Simulation summary

With r2SCAN on HSE06 geometries, we obtain for interstitial N in wurtzite AlN in P63mc (charge 0, spin 1/2, about Cs symmetry, nucleus: Al with 4 N at 1.87 to 1.90 Å, 4.44 Å from the atom with the most spin, mean of 2 alike) a ²⁷Al quadrupolar coupling constant of 2.34 MHz and an atomic spin population (Voronoi partitioning) of 0.002 electrons.
With DD-PBE0 on HSE06 geometries, we obtain for the (Si(Al) + V(Al)) complex in alpha-alumina in R-3c (charge +1, spin 3/2, about C3 symmetry, nucleus: Al with 6 O at 1.84 to 1.99 Å, 1.87 Å from the atom with the most spin, mean of 3 alike) (remark: the ground state is unsure) a ²⁷Al quadrupolar coupling constant of -2.00 MHz and an atomic spin population (Voronoi partitioning) of -0.005 electrons.